DFT results

At the r2SCAN+rVV10 level, the band of the umbrella of SiH3 bonded to Si (one mode per cell) at the reacting site after the step SiH3Cl(g) → SiH3* + Cl* (at two bonded surface atoms (bare Si and bare Si)) on H-terminated Si(110) (apart from the reaction site) (cell area 1.3 nm²) (remark: not checked against measurements; this method's intensities are noisy on Si and Ge, and weak ones by twofold or more; the product may have lower forms) shows an IR intensity per cell from the dynamic dipole normal to the surface of 94 km/mol.

According to rev-vdW-DF2, the band of the antisymmetric C-H stretch of CH3 bonded to N (the lower in wavenumber of 2 such; 2 modes per cell) at the reacting site after the step O-H* + SiMe2(NMe2)2 → O-SiMe(NMe2)2* + CH4 on α-cristobalite SiO2(101) with 4.9 single silanols per nm² (1.6 nm² cell) (remark: not checked against measurements; the product may have lower forms) has an IR intensity per cell from the dynamic dipole normal to the surface of 5.0 km/mol.